First-principles data

Au (Fm-3m), O migration by the interstitial mechanism, under 1 bar of O2, as if the solution stayed dilute and no compound formed
functional: r2SCAN+rVV10 + harmonic transition-state theory on rescaled r2SCAN geometries and vibrations
remark: the same calculation in r2SCAN missed its lab check on diffusivities
log10 permeability in atoms/(m·s) at 100 °C: -4.8
log10 permeability in atoms/(m·s) at 400 °C: 5.5
log10 permeability in atoms/(m·s) at 800 °C: 10.3

TiSi2 (Fddd), diffusion of interstitial O, a < b < c setting, along [100], where transport is fastest, in 1 bar O2, extrapolated from the dilute limit with compound formation ignored
functional: PBEsol + harmonic transition-state theory on rescaled r2SCAN geometries and vibrations
remark: not checked against measurements; reaching this path from the most stable site may cost more; beyond the dilute limit, so only a formal value
log10 permeability in atoms/(m·s) at 100 °C: 24.3
log10 permeability in atoms/(m·s) at 400 °C: 21.4
log10 permeability in atoms/(m·s) at 800 °C: 20.2

Ta2C (P-3m1), diffusion of interstitial H, tunneling neglected, fastest direction, which lies in the (001) plane, at 1 bar H2, assuming a dilute solution and no compound formation
functional: r2SCAN + harmonic transition-state theory
remark: not checked against measurements
log10 permeability in atoms/(m·s) at 400 °C: 16.7
log10 permeability in atoms/(m·s) at 800 °C: 17.6

W (Im-3m), F migration by the interstitial mechanism, under 1 bar of F2, as if the solution stayed dilute and no compound formed
functional: r2SCAN + harmonic transition-state theory
remark: not checked against measurements
log10 permeability in atoms/(m·s) at 100 °C: -26.1
log10 permeability in atoms/(m·s) at 400 °C: -6.6
log10 permeability in atoms/(m·s) at 800 °C: 2.6

Nb (Im-3m), diffusion of interstitial N, P_NH3 = P_H2 = 1 bar, hypothetical dilute solution with compound formation suppressed
functional: RPBE + harmonic transition-state theory on rescaled r2SCAN geometries and vibrations
remark: the same calculation in r2SCAN missed its lab check on diffusivities; beyond the dilute limit, so only a formal value
log10 permeability in atoms/(m·s) at 100 °C: 27.4
log10 permeability in atoms/(m·s) at 400 °C: 25.8
log10 permeability in atoms/(m·s) at 800 °C: 25.3

TaN (P-62m), diffusion of interstitial Cl, at rest Cl takes a site of N and pushes that atom out, in the fastest direction, nearly isotropic, under 1 bar of Cl2, as if the solution stayed dilute and no compound formed
functional: r2SCAN + harmonic transition-state theory
remark: not checked against measurements; the small cell strains the interstitial, raising its energy; the small cell strains the saddle, raising its energy; one saddle of the network is mostly a move of host atoms, with an assumed prefactor; a lower path may have been missed
log10 permeability in atoms/(m·s) at 100 °C: -129.3
log10 permeability in atoms/(m·s) at 400 °C: -63.7
log10 permeability in atoms/(m·s) at 800 °C: -33.2

NiAl (Pm-3m), diffusion of interstitial F, P_HF = P_H2 = 1 bar, hypothetical dilute solution with compound formation suppressed
functional: r2SCAN + harmonic transition-state theory
remark: not checked against measurements
log10 permeability in atoms/(m·s) at 100 °C: -25.8
log10 permeability in atoms/(m·s) at 400 °C: -6.3
log10 permeability in atoms/(m·s) at 800 °C: 2.9

RhSi (Pnma), B migration by the interstitial mechanism, in the fastest direction, along [100], under 1 bar each of B2H6 and H2, as if the solution stayed dilute and no compound formed
functional: r2SCAN+rVV10 + harmonic transition-state theory on rescaled r2SCAN geometries and vibrations
remark: not checked against measurements; beyond the dilute limit, so only a formal value
log10 permeability in atoms/(m·s) at 800 °C: 17.6

Ru (P63/mmc), F migration by the interstitial mechanism, in the fastest direction, along [001], under 1 bar each of HF and H2, as if the solution stayed dilute and no compound formed
functional: PBEsol + harmonic transition-state theory on rescaled r2SCAN geometries and vibrations
remark: not checked against measurements; reaching this path from the most stable site may cost more
log10 permeability in atoms/(m·s) at 100 °C: -75.0
log10 permeability in atoms/(m·s) at 400 °C: -33.9
log10 permeability in atoms/(m·s) at 800 °C: -14.7

Rh (Fm-3m), diffusion of interstitial C, P_CH4 = P_H2 = 1 bar, hypothetical dilute solution with compound formation suppressed
functional: RPBE + harmonic transition-state theory on rescaled r2SCAN geometries and vibrations
remark: the same calculation in r2SCAN missed its lab check on diffusivities
log10 permeability in atoms/(m·s) at 100 °C: -18.2
log10 permeability in atoms/(m·s) at 400 °C: 2.3
log10 permeability in atoms/(m·s) at 800 °C: 12.1